Simulation summary

| Crystal | Space group | Case | Method | Remark | Result |
|---|---|---|---|---|---|
| bare AlN(10-10) | - | surface Al atom (bonded to 3 N, and to O of the adsorbate; level with the adsorbate-free surface's top heavy atom; Al-N 1.83 to 1.94 Å, Al-adsorbate O 1.90 Å) beside intact adsorbed CoCp(CO)2, coverage 1.08 per nm² | r2SCAN on r2SCAN+rVV10 geometries | - | Bader charge on Al in the ground state 2.41 e; Bader charge of Al with the core hole (hole charge included) 2.66 e |
| an O vacancy near the interface of Al2O3 on Si(001) | - | 1.0 Å into the amorphous Al2O3 from interface 2, the lower (001) face of Si against Al2O3, at a site bonded to 2 Al + 1 Si | HSE | one site in one model | net spin moment of the cell at charge +1 1 Bohr magnetons; d_min(Si-Al) across the vacancy, q = +1 2.98 Å; largest local magnetic moment by Hirshfeld analysis, on Si, charge state +1 0.51 Bohr magnetons |
| β-Ga2O3 | C2/m, no. 12 | vacancy–S complex (VGa–SO), on an Ga site with 4 O neighbours (mean 1.84 Å) and an O site with 4 Ga neighbours (mean 2.01 Å), total moment 1 μB at q = +2 and 0 μB at q = +1, metastable geometry at q = +2 and +1 | HISS | it has rearranged away from the named sites; one charge is never the lowest (negative U); the same atoms are lower as another defect; such values missed their lab check | reorganisation energy λ for q = +2, starting at the q = +1 equilibrium geometry 1.35 eV; S (q = +2, from the q = +1 geometry) 37; effective mode energy in charge state +2, one-dimensional +2/+1 configuration coordinate 32 meV; reorganisation energy λ for q = +1, starting at the q = +2 equilibrium geometry 1.48 eV; S (q = +1, from the q = +2 geometry) 37; effective mode energy in charge state +1, one-dimensional +2/+1 configuration coordinate 35 meV |
| ZrSiO4 | I41/amd | N on O's site, net spin 1 μB at charge +2 and 0 μB at charge +1, in a metastable form at charge +2 | DD-r2SCAN | one charge is never the lowest (negative U); the same atoms are lower as another defect | total mass-weighted distortion ΔQ (+2/+1) 2.13 amu^½ Å; largest shift in atomic position between the relaxed +2 and +1 charge states 0.22 Å |